Calculated properties

TiTaCo₅Pt (Pmm2), Zr substitutional on Ta (Zr_Ta), substituted fraction x = 1/4 by DFT (PBEsol) -> density of states within about 0.4 eV of the Fermi energy 1.128 states/eV per atom
Sc₃CuZn₃Si₂ (P31m), neutral Sc on the Zn site (Sc_Zn), relative to the pure elements, supercell of 27 atoms by optB88-vdW (remark: doubtful: it includes the strain energy of another functional's geometry) -> defect formation enthalpy ΔHf 0.81 eV
SrMgCu₂Ga₂ (P3̄m1) by SG4 (remark: doubtful: it includes the strain energy of another functional's geometry) -> formation energy -0.29 eV per atom
Ca₂ScAg₃ (P4/mmm), neutral Sc self-interstitial (Scᵢ), 24-site supercell by DFT (r2SCAN) -> density of states within about 0.4 eV of the Fermi energy 0.693 states/eV per atom
V₅RuSi₂ (P4̄m2), neutral vacant vanadium site (Va_V) (site 2 of 2), relative to the pure elements, supercell of 32 atoms by DFT (PBEsol) -> defect formation enthalpy ΔHf 3.13 eV
La3AuGa2 (P4/mmm), (110) surface, 5.3 Å film by rMS-RPBEl -> workfunction 2.51 eV
post-titanite CaGe₂O₅ by hybrid DFT (HSE06) -> theoretical largest Eg near the Fermi energy 4.889 eV, theoretical ε(lowest unoccupied) − ε(highest occupied) 4.889 eV
Sc₄BBi₂ (I4/mmm), Si substitutional on Bi (Si_Bi), substituted fraction x = 1/10 by DFT (PBEsol) -> density of states within about 0.4 eV of the Fermi energy 0.585 states/eV per atom
SnBiSbTe₄, neutral Te on the Sb site (Te_Sb) in a sheet, 28-site supercell by hybrid DFT (HSE06) (remark: doubtful: a hybrid seldom loses a moment, so this one has probably kept a false state from its start) -> theoretical largest Eg near the Fermi energy 0.394 eV, theoretical ε(lowest unoccupied) − ε(highest occupied) 0.000 eV, cell spin magnetic moment 0.000 μ_B, largest local spin magnetic moment μ_spin 0.000 μ_B
CaMg₃ (P6₃/mmc), (101̄1) surface plane, film thickness 11.8 Å by MS-PBEl -> density of states within about 0.2 eV of the Fermi energy 0.627 states/eV per atom
SnGeBi2Te5 (R3m), neutral Ge vacancy, 36-atom cell, from the pure elements by MACE-MPA-0 (machine-learned potential) (remark: doubtful: it includes the strain energy of another functional's geometry) -> defect formation enthalpy ΔHf 0.92 eV
red lead (Pb₃O₄), As substitutional on Pb (As_Pb) (6-fold site), substituted fraction x = 1/12 by SevenNet-0 (machine-learned potential) -> substitution energy E_sub -1.22 eV
Pd₈AgZn₂ (Immm), (010) surface plane, film thickness 10.3 Å by PET-OMat-S (machine-learned potential) -> specific surface energy 1.33 J/m²
Mg₃WO₆ (P2₁/c), (010) surface plane, film thickness 10.6 Å by PET-OMat-S+D3(BJ) (machine-learned potential) -> specific surface energy 1.63 J/m²
SrMgCu₂Si₂ (P3̄m1) by hybrid DFT (HSE06) -> density of states within about 0.4 eV of the Fermi energy 0.340 states/eV per atom
LiBaP (P6₃/mmc) by HSEsol -> theoretical min. direct gap 1.600 eV
RbBe₄As₃ (P4/mmm), neutral Be self-interstitial (Beᵢ), relative to the pure elements, supercell of 64 atoms by SevenNet-l3i5 (machine-learned potential) -> defect formation enthalpy ΔHf 1.20 eV
Ba₂UMnS₆ (Fm3̄m) by DFT (PBEsol) -> Poisson's ratio νH in the Hill approximation 0.305, longitudinal sound velocity vl (polycrystalline) 4.459 km/s, transverse sound velocity vt of the polycrystalline aggregate 2.360 km/s, Debye temperature from elastic constants 273.2 K
Hf3RhS6 (R-3), (11-20) surface, 9.1 Å film by DFT (r2SCAN) -> average nearest-neighbour interatomic distance 2.428 Å, film thickness (nucleus to nucleus) 9.037 Å, minimum atomic pair distance r_min 2.349 Å
CaPd₄P₂ (P4₂/mnm), La substitutional on Ca (La_Ca), substituted fraction x = 1/4 by hybrid DFT (HSE06) -> substitution energy E_sub -1.15 eV
Zr₈Se₃S (Imm2) by DFT (r2SCAN) -> average bond length from Se to its 6 closest atoms 2.759 Å
GeS₂ (Pc), Sn substitutional on Ge (Sn_Ge) (site 1 of 6), substituted fraction x = 1/12 by DFT (PBEsol) -> lattice parameter a 6.795 Å, lattice constant b 22.65 Å, c lattice constant 6.911 Å, ⟨dNN⟩ (dopant site, 4-fold coordination) 2.403 Å, atomic volume change ΔΩ/Ω0 2.364 %
Ti₃CuZn₂ (P4/mmm), (110) surface plane, film thickness 7.8 Å by N12 -> workfunction 3.62 eV
Au₃Ag₂In₄ (P3m1) by PET-OMAD-S (machine-learned potential) -> volume 22.2 Å3/atom
TaSi₂ (P3₁12), Ag substitutional on Ta (Ag_Ta), substituted fraction x = 1/9 by DFT (r2SCAN) -> substitution energy E_sub 4.17 eV
InGa₇P₂As₆ (Cmm2), Bi substitutional on As (Bi_As) (site 3 of 3), substituted fraction x = 1/12 by DFT (r2SCAN) -> lattice parameter a 8.077 Å, lattice constant b 8.080 Å, c lattice constant 11.40 Å, ⟨dNN⟩ (dopant site, 4-fold coordination) 2.638 Å, atomic volume change ΔΩ/Ω0 2.175 %
Ir₂NiGe₄ (C2/m), (001) surface plane, film thickness 11.1 Å by MACE-MPA-0 (machine-learned potential) -> specific surface energy 1.19 J/m²
RhPdAs (P4/nmm), (100) surface plane, film thickness 5.8 Å by r²SCAN+D3(BJ)-ATM -> density of states within about 0.2 eV of the Fermi energy 0.548 states/eV per atom
TaRh (P21/m), W substituting for Ta, 1 in 16 by DFT (r2SCAN) -> density of states within about 0.4 eV of the Fermi energy 0.668 states/eV per atom
HgF2 (Fm-3m), (110) surface, 21.5 Å film by DFT (PBEsol) -> VBM depth below vacuum 7.37 eV
Mg₃Cd₄S₄Se₃ (P1) by hybrid DFT (HSE06) -> theoretical largest Eg near the Fermi energy 2.508 eV, theoretical ε(lowest unoccupied) − ε(highest occupied) 2.508 eV
Ti₂NbCo (P4/mmm) by DFT (PBEsol) -> bulk modulus 165 GPa